{"compound": "monoclinic Y7O6F9", "space_group": "C2", "method": "HSE06", "theoretical minimum vertical gap between the valence and conduction bands [eV]": 6.66, "theoretical Eg (with SOC) [eV]": 6.60}
{"compound": "orthorhombic Sr5Rh2Ag2", "space_group": "Cmce", "method": "r2SCAN", "Fermi-level DOS projected onto Sr 4d orbitals (per eV per Sr atom)": 0.41, "Fermi-level DOS projected onto Rh 4d orbitals (per eV per Rh atom)": 0.63, "Fermi-level DOS projected onto Ag 4d orbitals (per eV per Ag atom)": 0.010}
{"compound": "rhombohedral BTe", "space_group": "R-3m", "method": "r2SCAN+SOC", "spin-orbit split-off energy [eV]": 0.78, "magnitude of the valence-band spin splitting [meV]": 0.00, "k-linear spin-splitting coefficient of the valence band [eV Å]": 0.00, "spin-orbit-induced spin splitting in the conduction band [meV]": 0.00, "spin-splitting coefficient αCB [eV Å]": 0.00}
{"compound": "monoclinic Cu7Al3", "space_group": "C2/m", "method": "r2SCAN", "interband imaginary permittivity ε″ at 0.5 eV": 46, "interband imaginary permittivity ε″ at 0.75 eV": 17, "interband imaginary permittivity ε″ at 1 eV": 7.4, "interband imaginary permittivity ε″ at 1.25 eV": 4.0, "interband imaginary permittivity ε″ at 1.5 eV": 3.2, "interband imaginary permittivity ε″ at 2 eV": 10}
{"compound": "orthorhombic ordered TiTa0.5Nb0.5", "space_group": "Cmcm", "method": "r2SCAN", "ħω_p [eV]": 5.73, "root mean square (RMS) electron velocity on the Fermi surface [×10⁵ m/s]": 4.25, "resistivity–mean free path product (ρλ) [×10⁻¹⁶ Ω m²]": 6.77, "plasma frequency along the direction where it is lowest [eV]": 5.28, "highest plasma frequency ωp in any direction [eV]": 5.97, "product of resistivity and electron mean free path along the most favourable axis [×10⁻¹⁶ Ω m²]": 6.22}
{"compound": "Cr2Co9Ni", "space_group": "P4/mmm", "method": "r2SCAN", "chromium site moment [μ_B]": -2.88, "nickel site moment [μ_B]": 0.82}
{"compound": "cubic Ba2CaOsO6", "space_group": "Fm-3m", "method": "r2SCAN", "interband imaginary permittivity ε″ at 0.5 eV": 1.4, "interband imaginary permittivity ε″ at 0.75 eV": 0.23, "interband imaginary permittivity ε″ at 1 eV": 0.02, "interband imaginary permittivity ε″ at 1.25 eV": 0.00, "interband imaginary permittivity ε″ at 1.5 eV": 0.00, "interband imaginary permittivity ε″ at 2 eV": 0.09}
{"compound": "monoclinic CaY2ScS4", "space_group": "P2/m", "method": "r2SCAN", "ΔEf [eV per atom]": -2.24}